Calculated properties

harmonic transition-state theory on optB88-vdW//rev-vdW-DF2 predicts that CH₃OH* → CH₂OH* + H* on Mo(110) precovered with 8.0 O/nm² (1.12 nm² surface supercell) (remark: the same calculation in rev-vdW-DF2 missed its lab check on clean surfaces' barriers; any barrier to entering the layer is left out) has a log10(reaction probability per collision from the gas) at 300 °C, site blocking by the layer ignored of -6.2. harmonic transition-state theory on r2SCAN+rVV10//rev-vdW-DF2 predicts that the dissociation of Ru(CO)₄* into Ru(CO)₃* and CO* on the Ru(0001) surface precovered with CO at 3.9 nm⁻² (1.02 nm² surface supercell) (remark: the same calculation in rev-vdW-DF2 missed its lab check on clean surfaces' barriers; the barrier may be far too high, as the top wasn't joined to the reactant; no saddle, as the path falls straight to the products; may be too fast, as any rise to the separated fragments isn't counted) has a log10(reaction probability per collision from the gas) at 300 °C, site blocking by the layer ignored of 0.0. harmonic transition-state theory on RPBE//rev-vdW-DF2 gives the reaction IrCp(CO)2* → Ir(cyclo[CCHCHCHCH])(CO)2* + H* on Ir(111) precovered with 1.2 (Cp) per nm² (1.61 nm² cell) (remark: may be too fast, as any rise to the separated fragments isn't counted) a log10(reaction probability per collision from the gas) at 300 °C, site blocking by the layer ignored of -2.0. harmonic transition-state theory on RPBE//rev-vdW-DF2 gives the reaction (CH3)3CNH2* → CH3C(CH2)(CH3)NH2* + H* on Rh(111) precovered with 7.9 CO per nm² (1.01 nm² cell) (remark: any barrier to entering the layer is left out; may be too fast, as any rise to the separated fragments isn't counted) a log10(reaction probability per collision from the gas) at 300 °C, site blocking by the layer ignored of -15.8. harmonic transition-state theory on rev-vdW-DF2 predicts that Si₃H₈* → SiH₃SiH₂SiH₂* + H* on Si-terminated C54-TiSi₂(111) with preadsorbed CH₃CH(CH₃)O at 4.4 nm⁻² (1.36 nm² surface supercell) (remark: this method missed its lab check on clean surfaces' barriers; the layer has a lower arrangement that the search missed; the saddle has no imaginary mode on a rigid slab; the surface itself rearranges; counts from the reactant's rearranged layer; the top may be too high, as its layer is in a higher form than the reactant's; the search may have missed a lower arrangement of the layer; the barrier may be too low, as DFT didn't follow the whole path) has a log10(reaction probability per collision from the gas) at 300 °C, site blocking by the layer ignored of -21.3. harmonic transition-state theory on RPBE//rev-vdW-DF2 predicts that the reaction Cu(hfac)(vtms)* → Cu(hfac)* + vtms* on Al-terminated θ-CuAl2(001) precovered with 5.5 C2H5 per nm² (1.83 nm² cell, hfac: hexafluoroacetylacetonate, vtms: vinyltrimethylsilane, SiC5H12) (remark: the surface itself rearranges; no saddle was found on the path; may be too fast, as any rise to the separated fragments isn't counted) has a log10(reaction probability per collision from the gas) at 300 °C, site blocking by the layer ignored of -20.2. harmonic transition-state theory on r2SCAN+rVV10//rev-vdW-DF2 predicts that the reaction NiCp(NO)* → Ni(Cp)* + NO* on Ni/Si-terminated NiSi(111) precovered with 5.2 CH3 per nm² (1.16 nm² surface supercell) (remark: the same calculation in rev-vdW-DF2 missed its lab check on clean surfaces' barriers; the layer rearranges into a higher form than its reference, and a lower one may exist; may be too fast, as any rise to the separated fragments isn't counted) has a log10(reaction probability per collision from the gas) at 300 °C, site blocking by the layer ignored of 0.0. harmonic transition-state theory on RPBE//rev-vdW-DF2 gives Me-amd loss from adsorbed Al(Me-amd)I2 on Al-terminated NiAl(100), giving adsorbed AlI₂ and adsorbed Me-amd (Me-amd: N,N'-dimethylacetamidinate) (remark: the surface itself rearranges; only an estimate, as no saddle converged; further bonds break past the saddle) a log10 of the fraction of gas-phase collisions with the surface that lead to reaction at 300 °C of -5.8. harmonic transition-state theory on RPBE//rev-vdW-DF2 predicts that the dissociation of adsorbed MoO₂Br₂ into adsorbed MoOBr₂ and O on Mo-covered, Si-terminated tetragonal MoSi₂(112) (19.4 Mo nm⁻²) (1.24 nm² surface supercell) (remark: the barrier may be far too high, as the path may not begin at the reactant's lowest pose; may be too fast, as any rise to the separated fragments isn't counted) has a log10 of the fraction of gas-phase collisions with the surface that lead to reaction at 300 °C of 0.0. harmonic transition-state theory on r2SCAN+rVV10//rev-vdW-DF2 predicts that the reaction MoI4* → MoI3* + I* on Si-terminated Mo3Si(110) precovered with 14.8 H per nm² (1.35 nm² cell) (remark: the same calculation in rev-vdW-DF2 missed its lab check on clean surfaces' barriers; the layer rearranges into a higher form than its reference, and a lower one may exist; may be too fast, as any rise to the separated fragments isn't counted) has a log10(reaction probability per collision from the gas) at 300 °C, site blocking by the layer ignored of 0.0. harmonic transition-state theory on rev-vdW-DF2 gives the WSi₂(112) surface reaction WOCl₄* → WCl₄* + O* (tetragonal structure, Si-terminated slab, 12.1 at./nm² of preadsorbed O) (1.24 nm² surface supercell) (remark: this method missed its lab check on clean surfaces' barriers; the barrier may be far too high, as the path may not begin at the reactant's lowest pose; the surface itself rearranges; the layer rearranges into a higher form than its reference, and a lower one may exist; may include a further rebuilding of the surface; may be too fast, as any rise to the separated fragments isn't counted) a log10(reaction probability per collision from the gas) at 300 °C, site blocking by the layer ignored of -14.1. harmonic transition-state theory on rev-vdW-DF2 gives the reaction Ti(N(CH3)2)2Cl2* → Ti(N(CH3)2)2Cl* + Cl* on Al-terminated Al3Ti(110) precovered with 7.1 CH3 per nm² (1.4 nm² surface supercell) (remark: this method missed its lab check on clean surfaces' barriers; the layer has a lower arrangement that the search missed; the layer rearranges into a higher form than its reference, and a lower one may exist; the search may have missed a lower arrangement of the layer; the layer is metastable; any barrier to entering the layer is left out; only an estimate, as no saddle converged; may be too fast, as any rise to the separated fragments isn't counted) a log10(reaction probability per collision from the gas) at 300 °C, site blocking by the layer ignored of -8.8.